Simulation summary

monoclinic magnesium oxalate (P21/c) | r2SCAN+rVV10 (remark: without LO-TO splitting) | highest optical phonon frequency at Γ: 1653 1/cm
monoclinic SnBaP2Se6 (P21) | r2SCAN+rVV10 (remark: without LO-TO splitting) | highest optical phonon frequency at Γ: 479 1/cm
rhombohedral PbZrO3 (R3m) | r2SCAN (remark: without LO-TO splitting) | highest optical phonon frequency at Γ: 559 1/cm
Cu2HgSiSe4 (Pmn21) | r2SCAN (remark: without LO-TO splitting) | highest optical phonon frequency at Γ: 410 1/cm